Relaxed structures from a DFT study of the bcc Mo(110) / 7 atomic planes of N-terminated rock-salt TaN(111) / bcc Mo(110) junction

They can include metastable forms and reference structures, such as a clean host or a free molecule. Learned potentials proposed many of the starting structures, and made any amorphous part.

The stack (Mo60N20Ta15), relaxed in r2SCAN under constraints:
95
Lattice="5.4331 0 0 -2.7166 7.7359 0 0 0 42" pbc="T T F"
Mo 0.362 1.031 5.408
Mo 3.079 1.031 5.408
Mo -0.543 3.61 5.408
Mo 2.173 3.61 5.408
Mo -1.449 6.189 5.408
Mo 1.268 6.189 5.408
Mo 1.268 2.321 7.638
Mo 3.984 2.321 7.638
Mo 0.362 4.899 7.638
Mo 3.079 4.899 7.638
Mo -0.543 7.478 7.638
Mo 2.173 7.478 7.638
Mo 0.362 1.024 9.854
Mo 3.075 1.031 9.879
Mo -0.548 3.609 9.883
Mo 2.171 3.606 9.866
Mo -1.449 6.195 9.86
Mo 1.273 6.183 9.879
Mo 1.288 2.337 12.123
Mo 4.001 2.319 12.073
Mo 0.347 4.91 12.09
Mo 3.067 4.889 12.145
Mo -0.539 7.481 12.084
Mo 2.153 7.463 12.087
Mo 0.417 1.024 14.24
Mo 2.184 3.619 14.254
Mo -1.548 6.169 14.256
Mo 3.199 1.061 14.355
Mo -0.522 3.576 14.42
Mo 1.143 6.189 14.353
N 3.462 2.703 15.846
N 0.952 4.317 15.895
N 0.638 7.445 16.107
N 0.842 1.317 16.213
N -1.932 5.897 16.273
Ta 2.518 7.512 16.867
Ta -0.106 5.705 17.072
Ta -0.198 2.9 17.2
Ta 2.609 1.342 17.297
Ta 2.66 4.242 17.277
N 1.721 5.948 18.411
N 4.521 1.186 18.468
N 1.539 2.654 18.48
N -1.011 7.471 18.468
N -1.04 4.553 18.574
Ta 3.46 2.878 19.578
Ta 0.828 4.261 19.624
Ta -2.005 6.101 19.81
Ta 0.853 7.409 19.799
Ta 0.836 1.201 19.944
N 2.582 4.423 20.838
N 2.64 1.309 20.865
N -0.216 2.816 20.878
N -0.149 5.805 20.883
N 2.718 7.517 21.174
Ta 1.586 6.01 22.138
Ta 4.277 1.188 22.203
Ta -1.092 4.375 22.338
N 3.48 2.822 23.212
N 0.62 4.463 23.283
N 3.361 5.79 23.264
N 0.749 7.455 23.366
N 0.554 1.336 23.781
Ta -1.13 7.372 23.946
Ta 1.673 2.979 23.967
Mo 0.421 1.44 26.1
Mo -0.463 4.012 26.232
Mo 1.31 6.601 26.202
Mo 3.156 1.421 26.289
Mo 2.237 4.037 26.403
Mo -1.408 6.533 26.403
Mo 4.937 0.106 28.435
Mo 2.231 0.159 28.434
Mo 4.085 2.697 28.418
Mo 0.41 5.286 28.448
Mo 1.309 2.691 28.455
Mo 3.127 5.28 28.534
Mo 0.42 1.415 30.685
Mo 3.137 1.418 30.681
Mo -0.477 3.986 30.696
Mo 2.232 3.992 30.68
Mo -1.393 6.572 30.693
Mo 1.311 6.587 30.695
Mo 2.229 0.127 32.922
Mo 4.946 0.127 32.922
Mo 1.324 2.705 32.922
Mo 4.04 2.705 32.922
Mo 0.418 5.284 32.922
Mo 3.135 5.284 32.922
Mo 0.418 1.416 35.152
Mo 3.135 1.416 35.152
Mo -0.487 3.995 35.152
Mo 2.229 3.995 35.152
Mo -1.393 6.573 35.152
Mo 1.324 6.573 35.152

The stack (Mo60N20Ta15), relaxed in r2SCAN under constraints:
95
Lattice="5.4331 0 0 -2.7166 7.7359 0 0 0 42" pbc="T T F"
Mo 1.766 0.645 5.24
Mo 4.482 0.645 5.24
Mo 0.86 3.223 5.24
Mo 3.577 3.223 5.24
Mo -0.045 5.802 5.24
Mo 2.671 5.802 5.24
Mo -0.045 1.934 7.471
Mo 2.671 1.934 7.471
Mo -0.951 4.513 7.471
Mo 1.766 4.513 7.471
Mo -1.856 7.091 7.471
Mo 0.86 7.091 7.471
Mo 4.488 0.639 9.712
Mo 1.765 0.651 9.693
Mo 0.86 3.216 9.687
Mo 3.573 3.223 9.712
Mo -0.051 5.801 9.716
Mo 2.669 5.798 9.699
Mo -0.066 1.919 11.92
Mo 2.675 1.937 11.917
Mo -0.934 4.511 11.906
Mo 0.845 7.102 11.923
Mo 1.786 4.529 11.955
Mo -1.869 7.081 11.978
Mo 1.666 0.625 14.089
Mo 0.915 3.215 14.073
Mo 2.681 5.81 14.088
Mo 4.356 0.645 14.186
Mo 3.697 3.253 14.188
Mo -0.025 5.766 14.25
N -1.472 4.897 15.68
N 1.447 6.508 15.728
N 3.851 1.901 15.94
N 1.337 3.508 16.047
N 1.282 0.35 16.104
Ta 0.299 1.965 16.699
Ta 3.107 0.161 16.907
Ta 0.3 5.091 17.035
Ta 3.106 3.534 17.129
Ta 3.154 6.434 17.111
N 4.934 0.404 18.243
N 2.202 1.925 18.301
N -0.416 3.377 18.301
N 2.036 4.844 18.315
N -0.546 6.744 18.407
Ta -1.477 5.069 19.412
Ta 1.322 6.453 19.455
Ta 1.206 0.556 19.643
Ta 4.066 1.865 19.632
Ta 1.325 3.39 19.777
N 3.063 0.26 20.715
N 3.135 3.499 20.696
N 0.278 5.006 20.711
N 3.077 6.614 20.67
N 0.497 1.97 21.01
Ta 4.798 0.464 21.971
Ta -0.663 3.378 22.037
Ta -0.598 6.564 22.172
N -1.461 5.013 23.045
N 1.14 0.243 23.099
N 1.115 6.651 23.113
N 3.958 1.909 23.198
N 1.044 3.525 23.615
Ta 2.079 1.827 23.779
Ta 2.165 5.167 23.8
Mo 0.902 3.615 25.933
Mo 4.505 1.038 26.036
Mo 3.637 3.594 26.123
Mo 0.014 6.185 26.067
Mo 1.786 0.97 26.232
Mo 2.715 6.21 26.239
Mo -0.016 2.279 28.268
Mo 2.709 2.332 28.266
Mo -0.869 4.871 28.253
Mo 1.788 4.864 28.289
Mo 0.889 7.46 28.282
Mo -1.827 7.454 28.369
Mo 1.802 1.01 30.527
Mo 4.506 1.025 30.529
Mo 0.899 3.588 30.518
Mo 3.616 3.592 30.514
Mo 0.002 6.159 30.53
Mo 2.711 6.166 30.514
Mo -0.009 2.301 32.755
Mo 2.707 2.301 32.755
Mo -0.915 4.88 32.755
Mo 1.802 4.88 32.755
Mo -1.82 7.459 32.755
Mo 0.896 7.459 32.755
Mo 1.802 1.012 34.986
Mo 4.518 1.012 34.986
Mo 0.896 3.591 34.986
Mo 3.613 3.591 34.986
Mo -0.009 6.169 34.986
Mo 2.707 6.169 34.986

The stack (Mo60N20Ta15), relaxed in r2SCAN under constraints:
95
Lattice="5.4331 0 0 -2.7166 7.7359 0 0 0 42" pbc="T T F"
Mo 0.407 1.934 5.114
Mo 3.124 1.934 5.114
Mo -0.498 4.513 5.114
Mo 2.219 4.513 5.114
Mo -1.404 7.091 5.114
Mo 1.313 7.091 5.114
Mo 2.219 0.645 7.344
Mo 4.935 0.645 7.344
Mo 1.313 3.223 7.344
Mo 4.03 3.223 7.344
Mo 0.407 5.802 7.344
Mo 3.124 5.802 7.344
Mo 0.411 1.934 9.579
Mo 3.125 1.935 9.585
Mo -0.499 4.511 9.583
Mo 2.227 4.505 9.565
Mo -1.411 7.102 9.572
Mo 1.31 7.092 9.583
Mo 0.42 5.805 11.747
Mo 2.176 0.635 11.833
Mo 4.943 0.665 11.81
Mo 1.334 3.238 11.838
Mo 4.034 3.206 11.799
Mo 3.119 5.798 11.821
Mo -0.492 4.561 13.87
Mo 1.314 7.067 13.898
Mo 3.11 1.958 14.041
Mo -1.404 7.087 14.024
Mo 0.395 1.911 14.149
Mo 2.223 4.512 14.083
Ta 4.664 0.188 16.39
N 0.139 2.003 16.413
Ta -0.786 3.789 16.373
Ta 2.122 1.976 16.551
N 2.847 3.674 17.205
N 2.95 0.386 17.302
N 0.21 5.149 17.365
N 2.955 6.616 17.431
Ta 1.881 5.111 18.311
Ta -0.767 6.783 18.561
N 1.24 0.565 19.683
N -1.571 5.208 19.707
N 1.3 3.744 19.849
N 1.11 6.567 19.763
N 4.022 2.024 19.909
Ta 3.18 3.599 20.664
Ta 3.084 0.525 20.892
Ta 0.493 1.984 20.935
Ta 2.955 6.882 20.983
Ta 0.472 5.097 21.252
N -0.702 6.602 22.004
N 2.217 2.127 22.062
N -0.712 3.649 22.146
N 2.218 5.176 22.089
N 4.844 0.619 22.209
Ta 3.826 2.002 23.328
Ta -1.652 5.295 23.584
N 2.976 3.701 24.427
N 2.886 0.615 24.495
N 0.171 5.222 24.503
N 2.937 6.757 24.589
N 0.029 2.18 24.85
Ta 1.206 3.706 25.256
Ta 1.072 6.79 25.27
Ta 1.117 0.629 25.388
Mo -0.72 2.266 27.586
Mo -1.68 4.835 27.696
Mo 1.978 2.257 27.771
Mo 1.057 4.891 27.76
Mo 0.1 7.423 27.769
Mo 2.822 7.412 27.807
Mo 1.046 0.995 29.941
Mo 0.133 3.537 29.907
Mo 2.883 3.57 29.897
Mo -0.774 6.132 29.949
Mo 3.776 0.993 29.951
Mo 1.941 6.133 29.969
Mo -0.763 2.271 32.152
Mo 1.952 2.271 32.161
Mo -1.66 4.842 32.154
Mo 1.053 4.844 32.157
Mo -2.573 7.425 32.172
Mo 0.139 7.432 32.17
Mo 1.05 0.979 34.395
Mo 3.766 0.979 34.395
Mo 0.145 3.557 34.395
Mo 2.861 3.557 34.395
Mo -0.761 6.136 34.395
Mo 1.956 6.136 34.395
Mo -0.762 2.268 36.626
Mo 1.956 2.268 36.626
Mo -1.667 4.847 36.626
Mo 1.05 4.847 36.626
Mo -2.573 7.425 36.626
Mo 0.145 7.425 36.626

The stack (Mo60N20Ta15), relaxed in r2SCAN under constraints:
95
Lattice="5.4331 0 0 -2.7166 7.7359 0 0 0 42" pbc="T T F"
Mo 0.86 2.45 4.984
Mo 3.577 2.45 4.984
Mo -0.045 5.028 4.984
Mo 2.671 5.028 4.984
Mo -0.951 7.607 4.984
Mo 1.766 7.607 4.984
Mo -0.045 1.16 7.215
Mo 2.671 1.16 7.215
Mo -0.951 3.739 7.215
Mo 1.766 3.739 7.215
Mo -1.856 6.318 7.215
Mo 0.86 6.318 7.215
Mo 0.863 2.447 9.449
Mo -0.039 5.017 9.438
Mo 2.671 5.033 9.437
Mo 1.757 7.613 9.449
Mo 3.579 2.446 9.455
Mo -0.955 7.611 9.458
Mo -0.963 3.732 11.649
Mo -1.846 6.324 11.622
Mo -0.077 1.164 11.726
Mo 2.681 1.176 11.698
Mo 1.779 3.707 11.674
Mo 0.879 6.325 11.666
Mo 0.817 2.441 13.829
Mo 0.011 5.032 13.806
Mo 2.72 5.052 13.808
Mo -0.964 7.564 13.845
Mo 1.767 7.608 13.925
Mo 3.527 2.455 14.087
Ta 1.985 4.147 16.219
Ta 1.905 0.977 16.324
Ta -0.742 5.707 16.321
N 3.107 2.542 16.454
N 0.168 4.085 16.994
N 2.885 5.666 17.111
N 0.228 7.234 17.079
N 0.146 0.994 17.195
Ta 2 7.142 18.139
Ta -0.59 2.642 18.188
N 3.826 1.07 19.434
N 3.813 3.923 19.413
N 0.879 2.63 19.498
N 1.065 5.867 19.535
N -1.899 7.247 19.591
Ta 2.714 2.648 20.621
Ta -0.108 7.248 20.569
Ta -0.018 4.157 20.785
Ta 2.646 5.801 20.899
Ta -0.01 1.077 20.974
N 1.877 1.086 21.588
N 1.83 4.122 21.606
N -0.884 5.739 21.602
N -0.926 2.664 21.709
N 1.775 7.278 21.765
N 0.078 1.074 24.609
N 2.747 2.6 24.623
N 0.032 4.154 24.594
N 2.807 5.805 24.644
N 0.091 7.251 24.616
Ta 3.644 4.182 25.334
Ta 3.696 1.073 25.413
Ta 0.995 5.672 25.384
Ta 0.953 2.625 25.504
Ta -1.67 7.355 25.514
Mo -0.357 1.336 27.94
Mo 2.311 1.291 27.903
Mo -1.197 3.876 27.939
Mo 1.539 3.938 27.913
Mo 0.53 6.516 27.926
Mo -2.214 6.414 27.97
Mo 1.451 0.038 30.168
Mo 4.162 0.028 30.158
Mo 0.565 2.592 30.169
Mo 3.27 2.607 30.172
Mo -0.34 5.178 30.172
Mo 2.367 5.184 30.172
Mo -0.35 1.318 32.392
Mo 2.367 1.32 32.392
Mo -1.255 3.891 32.387
Mo 1.462 3.895 32.394
Mo -2.164 6.473 32.39
Mo 0.551 6.475 32.39
Mo 1.459 0.027 34.625
Mo 4.176 0.027 34.625
Mo 0.553 2.606 34.625
Mo 3.27 2.606 34.625
Mo -0.352 5.184 34.625
Mo 2.364 5.184 34.625
Mo -0.352 1.316 36.856
Mo 2.364 1.316 36.856
Mo -1.258 3.895 36.856
Mo 1.459 3.895 36.856
Mo -2.163 6.474 36.856
Mo 0.553 6.474 36.856

The stack (Mo60N20Ta15), relaxed in r2SCAN under constraints:
95
Lattice="5.4331 0 0 -2.7166 7.7359 0 0 0 42" pbc="T T F"
Mo 1.793 1.289 6.5
Mo 4.51 1.289 6.5
Mo 0.888 3.868 6.5
Mo 3.604 3.868 6.5
Mo -0.018 6.447 6.5
Mo 2.699 6.447 6.5
Mo 0.888 0 8.73
Mo 3.604 0 8.73
Mo -0.018 2.579 8.73
Mo 2.699 2.579 8.73
Mo -0.923 5.157 8.73
Mo 1.793 5.157 8.73
Mo 3.605 3.859 10.947
Mo 1.797 1.285 10.969
Mo 4.512 1.297 10.956
Mo 0.884 3.871 10.971
Mo -0.02 6.447 10.952
Mo 2.699 6.445 10.973
Mo 0.884 0.005 13.187
Mo 0.008 2.587 13.18
Mo 2.689 2.58 13.179
Mo -0.907 5.174 13.21
Mo 1.798 5.159 13.17
Mo 0.87 7.729 13.218
Mo 4.455 1.286 15.331
Mo 3.672 3.896 15.322
Mo -0.078 6.421 15.368
Mo 2.639 6.444 15.445
Mo 1.732 1.26 15.478
Mo 1.016 3.887 15.485
N 1.199 5.653 17
N -1.45 7.283 17.01
N 3.822 1.112 17.207
N 1.177 2.568 17.172
N 3.868 4.106 17.304
Ta -0.619 5.671 18.309
Ta 2.098 7.243 18.307
Ta 2.082 1.052 18.384
Ta -0.626 2.583 18.401
Ta 2.076 4.141 18.383
N 1.095 5.736 19.6
N 3.813 0.986 19.659
N -1.43 7.201 19.705
N 1.278 2.624 19.796
N -1.43 4.091 19.821
Ta 0.272 1.013 20.912
Ta 3.001 5.672 20.91
Ta 3.345 2.45 21.191
Ta 0.667 4.268 21.157
Ta 0.609 7.214 21.15
N 2.051 1.022 22.034
N -0.643 5.661 22.04
N -0.179 2.623 22.332
N 2.532 4.096 22.368
N 2.578 7.192 22.374
Ta 4.505 1.019 23.632
Ta -1.057 4.123 23.649
Ta -1.051 7.21 23.586
Ta 1.653 2.547 23.66
Ta 1.808 5.657 23.72
N 2.657 0.979 24.619
N -0.069 5.69 24.629
N 2.631 7.281 24.931
N -0.174 2.564 25.011
N 2.64 4.065 24.983
Mo 1.294 3.378 26.543
Mo 2.265 0.84 26.598
Mo 4.939 0.898 26.592
Mo 3.982 3.431 26.619
Mo 0.266 5.956 26.595
Mo 2.963 6.003 26.581
Mo 0.363 2.12 28.812
Mo 3.078 2.137 28.785
Mo -0.562 4.687 28.772
Mo 2.147 4.711 28.801
Mo -1.465 7.273 28.787
Mo 1.257 7.282 28.817
Mo 2.163 0.83 31.039
Mo 4.88 0.837 31.016
Mo 1.255 3.415 31.023
Mo 3.974 3.415 31.028
Mo 0.35 6.004 31.032
Mo 3.074 5.991 31.019
Mo 0.352 2.125 33.258
Mo 3.069 2.125 33.258
Mo -0.553 4.703 33.258
Mo 2.163 4.703 33.258
Mo -1.459 7.282 33.258
Mo 1.258 7.282 33.258
Mo 2.163 0.835 35.488
Mo 4.88 0.835 35.488
Mo 1.258 3.414 35.488
Mo 3.974 3.414 35.488
Mo 0.352 5.992 35.488
Mo 3.069 5.992 35.488

The stack (Mo60N20Ta15), relaxed in r2SCAN under constraints:
95
Lattice="5.4331 0 0 -2.7166 7.7359 0 0 0 42" pbc="T T F"
Mo 0.906 1.289 5.543
Mo 3.622 1.289 5.543
Mo 0 3.868 5.543
Mo 2.717 3.868 5.543
Mo -0.906 6.447 5.543
Mo 1.811 6.447 5.543
Mo 0 0 7.773
Mo 2.717 0 7.773
Mo -0.906 2.579 7.773
Mo 1.811 2.579 7.773
Mo -1.811 5.157 7.773
Mo 0.906 5.157 7.773
Mo 0.903 1.3 9.993
Mo 3.622 1.289 10.012
Mo 0.007 3.859 9.995
Mo 2.716 3.867 10.018
Mo -0.911 6.445 10.016
Mo 1.81 6.445 9.997
Mo 2.699 0.01 12.211
Mo 1.818 2.583 12.25
Mo 4.504 2.579 12.234
Mo -1.793 5.159 12.208
Mo 0.934 5.168 12.259
Mo 2.694 7.728 12.255
Mo 0.774 1.264 14.374
Mo 0.072 3.911 14.413
Mo 1.823 6.465 14.376
Mo 3.51 1.269 14.492
Mo -0.875 6.426 14.497
Mo 2.864 3.916 14.562
N 3.036 5.627 16.007
N 0.521 7.181 16.043
N 3.04 2.492 16.208
N 0.641 0.909 16.388
N 0.702 4.052 16.376
Ta -0.468 2.521 16.881
Ta -0.523 5.502 17.16
Ta 2.411 0.888 17.441
Ta 2.275 7.108 17.359
Ta 2.441 4.113 17.491
N 4.337 1.122 18.435
N -1.034 3.875 18.631
N 1.262 5.614 18.564
N -1.242 7.06 18.587
N 1.548 2.469 18.686
Ta 3.27 5.493 19.728
Ta 0.48 0.888 19.806
Ta 0.631 7.267 19.786
Ta 3.368 2.355 19.901
Ta 0.706 4.048 19.932
N -0.394 5.693 21.003
N 2.439 7.044 21.036
N 2.232 0.838 21.098
N -0.15 2.497 21.158
N 2.634 3.874 21.207
Ta 4.213 0.921 22.228
Ta 1.548 5.443 22.212
Ta -0.882 4.065 22.513
Ta -0.964 7.084 22.617
Ta 1.792 2.319 22.665
N 0.536 0.838 23.256
N 3.343 5.553 23.348
N 0.909 7.027 23.48
N 3.67 2.449 23.714
N 1.022 4.038 23.704
Mo 3.353 0.654 25.093
Mo 1.583 5.815 25.109
Mo -0.346 3.213 25.185
Mo 0.715 0.671 25.279
Mo 2.365 3.214 25.306
Mo -1.296 5.777 25.286
Mo 1.542 1.958 27.422
Mo 0.617 4.535 27.432
Mo 3.333 4.515 27.442
Mo -0.251 7.097 27.43
Mo 2.422 7.109 27.425
Mo 4.246 1.943 27.454
Mo 0.626 0.643 29.677
Mo 3.338 0.654 29.659
Mo -0.276 3.229 29.666
Mo 2.431 3.233 29.672
Mo -1.192 5.819 29.663
Mo 1.53 5.81 29.664
Mo 1.531 1.946 31.898
Mo 4.247 1.946 31.898
Mo 0.625 4.524 31.898
Mo 3.342 4.524 31.898
Mo -0.28 7.103 31.898
Mo 2.436 7.103 31.898
Mo 0.625 0.656 34.128
Mo 3.342 0.656 34.128
Mo -0.28 3.235 34.128
Mo 2.436 3.235 34.128
Mo -1.186 5.813 34.128
Mo 1.531 5.813 34.128

The stack (Mo60N20Ta15), relaxed in r2SCAN under constraints:
95
Lattice="5.4331 0 0 -2.7166 7.7359 0 0 0 42" pbc="T T F"
Mo 0.906 1.289 6.5
Mo 3.622 1.289 6.5
Mo 0 3.868 6.5
Mo 2.717 3.868 6.5
Mo -0.906 6.447 6.5
Mo 1.811 6.447 6.5
Mo 0 0 8.73
Mo 2.717 0 8.73
Mo -0.906 2.579 8.73
Mo 1.811 2.579 8.73
Mo -1.811 5.157 8.73
Mo 0.906 5.157 8.73
Mo 0.904 1.302 10.953
Mo 3.63 1.29 10.971
Mo -0.002 3.867 10.955
Mo 2.715 3.87 10.965
Mo 1.817 6.449 10.958
Mo -0.907 6.455 10.963
Mo 2.701 0.003 13.176
Mo 1.813 2.566 13.162
Mo 4.513 2.579 13.201
Mo -1.795 5.139 13.194
Mo 0.904 5.164 13.203
Mo 2.708 7.714 13.216
Mo 1.864 6.455 15.317
Mo 0.845 1.28 15.368
Mo 0.153 3.904 15.383
Mo 2.732 3.874 15.421
Mo 3.528 1.297 15.453
Mo -0.867 6.506 15.565
N 3.107 5.447 16.849
N 0.681 7.234 16.948
N 3.315 2.68 17.165
N 0.548 1.299 17.411
N 0.609 4.146 17.366
Ta 2.428 0.997 18.049
Ta 2.562 7.196 17.994
Ta -0.461 5.779 18.159
Ta 2.417 4.195 18.435
Ta -0.45 2.737 18.455
N 4.114 0.965 19.406
N 1.364 5.931 19.41
N 1.547 2.672 19.639
N -1.251 7.418 19.564
N -1.044 4.343 19.713
Ta 3.217 5.765 20.674
Ta 0.42 1.269 20.761
Ta 3.395 2.673 20.847
Ta 0.788 4.366 20.931
Ta 0.63 7.396 20.871
N 2.261 1.174 22.009
N -0.415 5.908 21.998
N 2.542 7.345 21.991
N -0.086 2.796 22.191
N 2.669 4.151 22.217
Ta 4.237 1.154 23.185
Ta 1.599 5.785 23.183
Ta -0.881 4.348 23.456
Ta -0.931 7.374 23.527
Ta 1.763 2.594 23.685
N 0.551 1.078 24.227
N 3.365 5.87 24.349
N 0.926 7.294 24.486
N 3.705 2.714 24.653
N 1.06 4.361 24.655
Mo 3.404 0.967 26.044
Mo -0.28 3.519 26.126
Mo 1.678 6.125 26.088
Mo 0.78 0.981 26.244
Mo 2.44 3.527 26.247
Mo -1.201 6.093 26.235
Mo 1.615 2.273 28.378
Mo 4.317 2.252 28.412
Mo 0.694 4.843 28.388
Mo 3.416 4.824 28.398
Mo -0.177 7.404 28.393
Mo 2.497 7.418 28.381
Mo 0.701 0.953 30.635
Mo 3.413 0.964 30.615
Mo -0.2 3.537 30.625
Mo 2.506 3.541 30.629
Mo -1.116 6.127 30.618
Mo 1.607 6.117 30.622
Mo 1.606 2.255 32.855
Mo 4.322 2.255 32.855
Mo 0.7 4.833 32.855
Mo 3.417 4.833 32.855
Mo -0.205 7.412 32.855
Mo 2.511 7.412 32.855
Mo 0.7 0.965 35.085
Mo 3.417 0.965 35.085
Mo -0.205 3.544 35.085
Mo 2.511 3.544 35.085
Mo -1.111 6.122 35.085
Mo 1.606 6.122 35.085

One of the parted halves (Mo30), relaxed in r2SCAN with the first 12 atoms held:
30
Lattice="5.4331 0 0 -2.7166 7.7359 0 0 0 42" pbc="T T F"
Mo 0.906 1.289 6.5
Mo 3.622 1.289 6.5
Mo 0 3.868 6.5
Mo 2.717 3.868 6.5
Mo -0.906 6.447 6.5
Mo 1.811 6.447 6.5
Mo 0 0 8.73
Mo 2.717 0 8.73
Mo -0.906 2.579 8.73
Mo 1.811 2.579 8.73
Mo -1.811 5.157 8.73
Mo 0.906 5.157 8.73
Mo 0.906 1.29 10.961
Mo 3.623 1.29 10.961
Mo 0 3.869 10.961
Mo 2.717 3.868 10.961
Mo -0.905 6.447 10.961
Mo 1.812 6.447 10.961
Mo 0.001 0.001 13.205
Mo 2.718 0.001 13.204
Mo -0.904 2.58 13.205
Mo 1.812 2.58 13.204
Mo -1.81 5.159 13.204
Mo 0.907 5.158 13.205
Mo 0.907 1.291 15.327
Mo 3.623 1.291 15.326
Mo 0.001 3.869 15.327
Mo 2.718 3.87 15.327
Mo -0.903 6.448 15.326
Mo 1.813 6.449 15.328

One of the parted halves (Mo30N20Ta15), relaxed in r2SCAN with the first 12 atoms held:
65
Lattice="5.4331 0 0 -2.7166 7.7359 0 0 0 42" pbc="T T F"
Mo 1.61 2.255 32.855
Mo 4.326 2.255 32.855
Mo 0.704 4.833 32.855
Mo 3.421 4.833 32.855
Mo -0.201 7.412 32.855
Mo 2.515 7.412 32.855
Mo 0.704 0.965 35.085
Mo 3.421 0.965 35.085
Mo -0.201 3.544 35.085
Mo 2.515 3.544 35.085
Mo -1.107 6.122 35.085
Mo 1.61 6.122 35.085
N 0.64 7.355 17.222
N 0.675 1.199 17.265
N 3.394 2.785 17.252
N 0.645 4.287 17.275
N 3.362 5.86 17.298
Ta 2.496 1.209 17.954
Ta 2.426 4.295 18
Ta -0.257 5.832 18.055
Ta 2.49 7.501 18.303
Ta -0.252 2.68 18.449
N 4.048 1.103 19.47
N 1.686 2.793 19.539
N 1.511 5.817 19.485
N -1.147 7.38 19.543
N -1.146 4.357 19.583
Ta 0.567 1.274 20.699
Ta 3.456 2.69 20.79
Ta 3.229 5.75 20.828
Ta 0.773 4.351 20.929
Ta 0.671 7.399 20.889
N 2.315 1.226 22.02
N -0.354 5.935 22.011
N 2.603 7.381 21.99
N -0.118 2.776 22.144
N 2.669 4.085 22.225
Ta 4.289 1.125 23.137
Ta 1.632 5.774 23.172
Ta -0.866 4.345 23.454
Ta -0.918 7.413 23.561
Ta 1.781 2.611 23.725
N 0.554 1.101 24.233
N -2.043 5.868 24.332
N 0.948 7.281 24.475
N 3.711 2.707 24.639
N 1.057 4.365 24.656
Mo 3.417 0.972 26.016
Mo -0.285 3.513 26.127
Mo 1.676 6.128 26.093
Mo 0.783 0.979 26.249
Mo -1.203 6.087 26.224
Mo 2.445 3.525 26.253
Mo 1.617 2.271 28.376
Mo 4.318 2.252 28.414
Mo 0.697 4.844 28.389
Mo 3.42 4.824 28.402
Mo -0.175 7.404 28.388
Mo 2.499 7.418 28.377
Mo 0.704 0.952 30.634
Mo 3.413 0.963 30.613
Mo -0.197 3.535 30.624
Mo 2.508 3.542 30.63
Mo -1.113 6.126 30.617
Mo 1.608 6.118 30.62

One of the parted halves (Mo30N20Ta15), relaxed in r2SCAN with the first 12 atoms held:
65
Lattice="5.4331 0 0 -2.7166 7.7359 0 0 0 42" pbc="T T F"
Mo 0.906 1.289 6.5
Mo 3.622 1.289 6.5
Mo 0 3.868 6.5
Mo 2.717 3.868 6.5
Mo -0.906 6.447 6.5
Mo 1.811 6.447 6.5
Mo 0 0 8.73
Mo 2.717 0 8.73
Mo -0.906 2.579 8.73
Mo 1.811 2.579 8.73
Mo -1.811 5.157 8.73
Mo 0.906 5.157 8.73
Mo 0.904 1.302 10.953
Mo 3.632 1.288 10.969
Mo -0.003 3.868 10.954
Mo 2.714 3.871 10.965
Mo 1.817 6.449 10.956
Mo -0.907 6.454 10.968
Mo 2.702 0 13.171
Mo 1.815 2.566 13.16
Mo 4.506 2.58 13.198
Mo -1.802 5.138 13.197
Mo 0.903 5.164 13.208
Mo 2.705 7.715 13.217
Mo 1.874 6.457 15.329
Mo 0.851 1.273 15.355
Mo 0.139 3.899 15.353
Mo 2.719 3.87 15.448
Mo 3.532 1.303 15.46
Mo -0.859 6.517 15.559
N 3.135 5.451 16.86
N 0.705 7.254 16.948
N 3.337 2.664 17.166
N 0.642 4.129 17.334
N 0.53 1.274 17.396
Ta 2.394 0.998 18.042
Ta 2.564 7.177 18.027
Ta -0.421 5.77 18.124
Ta -0.423 2.746 18.462
Ta 2.414 4.169 18.45
N 4.151 0.98 19.42
N 1.412 5.929 19.382
N 1.51 2.55 19.612
N -1.17 7.372 19.58
N -1.062 4.394 19.686
Ta 3.391 2.689 20.734
Ta 3.24 5.78 20.747
Ta 0.439 1.153 20.838
Ta 0.833 4.313 20.766
Ta 0.728 7.353 20.896
N 2.358 1.167 22.062
N -0.222 2.786 22.103
N 2.494 4.15 22.148
N -0.319 5.8 22.071
N 2.651 7.27 22.121
Ta 4.27 1.045 23.225
Ta 1.542 5.895 23.322
Ta -1.153 4.192 23.537
Ta 1.578 2.701 23.619
Ta -1.188 7.321 23.641
N 0.657 4.265 24.336
N 0.619 1.166 24.354
N 3.373 2.67 24.353
N 3.357 5.745 24.363
N 0.605 7.327 24.368

One of the parted halves (Mo30), relaxed in r2SCAN with the first 12 atoms held:
30
Lattice="5.4331 0 0 -2.7166 7.7359 0 0 0 42" pbc="T T F"
Mo 1.61 2.255 32.855
Mo 4.326 2.255 32.855
Mo 0.704 4.833 32.855
Mo 3.421 4.833 32.855
Mo -0.201 7.412 32.855
Mo 2.515 7.412 32.855
Mo 0.704 0.965 35.085
Mo 3.421 0.965 35.085
Mo -0.201 3.544 35.085
Mo 2.515 3.544 35.085
Mo -1.107 6.122 35.085
Mo 1.61 6.122 35.085
Mo 0.704 0.966 26.257
Mo 3.421 0.965 26.258
Mo -0.202 3.544 26.258
Mo 2.514 3.544 26.257
Mo -1.108 6.123 26.258
Mo 1.609 6.122 26.258
Mo 1.609 2.255 28.381
Mo 4.326 2.255 28.381
Mo 0.704 4.833 28.38
Mo 3.42 4.833 28.381
Mo -0.202 7.412 28.381
Mo 2.515 7.412 28.381
Mo 0.704 0.965 30.624
Mo 3.42 0.965 30.624
Mo -0.202 3.544 30.624
Mo 2.515 3.544 30.624
Mo -1.107 6.123 30.624
Mo 1.609 6.122 30.624
